| Crystal | Symmetry | Functional | Result |
|---|---|---|---|
| Cs3Pr2Te5 | Pmm2 | DFT-PBE | D_calc 4.84 g/cm^3; formation energy ΔEcp relative to the most competing phases 22 meV/atom |
| Cs2F6Pb | P-3m1 | r2SCAN+rVV10 | D_calc 5.67 g/cm^3; formation energy ΔEcp relative to the most competing phases -64 meV/atom; cohesion energy 3.81 eV/atom |
| AsHMnSr | P4/nmm | DFT-r2SCAN | total magnetic moment per atom 0.00 μB per atom |
| La3MnFeS7 | P63 | DFT-r2SCAN | total magnetic moment per atom 0.00 μB per atom |
| Cl5LiYb2 | C2/c | DFT-r2SCAN | D_calc 5.05 g/cm^3; formation energy ΔEcp relative to the most competing phases 6 meV/atom; cohesion energy 3.99 eV/atom |
| RbNaPtAs2 | Cmme | DFT-HSE06 | theoretical minimum direct energy gap 1.74 eV |
| AgHgIS | Pmma | DFT-HSE06 | theoretical band-gap energy 2.35 eV |
| AgBiTe2 | R-3m | HSE06 with spin-orbit coupling | minimum direct gap minus fundamental gap from HSE06 with spin-orbit coupling 0.37 eV; HSE06 band gap reduction due to spin-orbit coupling 0.15 eV |
| IrOsSiTa | P63mc | DFT-r2SCAN | total magnetic moment per atom 0.00 μB per atom |
| AsBrMn2 | P-3m1 | r2SCAN+U+rVV10 | total magnetic moment per atom 0.00 μB per atom |
| LaIr3PbB | P6/mmm | DFT-r2SCAN | formation energy per atom -0.51 eV/atom |
| Pa2C2Te | P-3m1 | DFT-r2SCAN | total magnetic moment per atom 0.00 μB per atom |